Computed values

DD-RSH-CAM run on CaLuNO (Pmma) finished: theoretical band gap Eg = 3.23 eV
mBEEF run on GeSn9 (R3m), -1.5% biaxial strain in the (0001) plane finished: theoretical band gap Eg = 0.00 eV
rVV10 run on Hf2S2Se2Te2Zr (C2/m) finished: theoretical band gap Eg = 0.00 eV
HSE06 run on SbSe3Tl3 (R3m), on the lattice of Tl3AsSe3 finished: theoretical band gap Eg = 1.04 eV
HSE12s run on CrSi2-type tantalum digermanide finished: theoretical band gap Eg = 0.00 eV [lab value: band gap = 0 eV (C40, a metal, no gap)]
r2SCAN run on CrVO4-type indium orthophosphate finished: theoretical band gap Eg = 3.52 eV [lab value: band gap = 4.5 eV (orthorhombic)]
PBEsol run on Cu3RbSSe (P3m1) finished: theoretical band gap Eg = 1.22 eV
HSE06 run on Ca5OSe4 (I-4m2), on the lattice of Cd5OSe4 finished: theoretical band gap Eg = 3.86 eV